First-principles data

wurtzite carborundum
functional: PBEsol
relative energy vs. the Cm polymorph: -265.1 meV/atom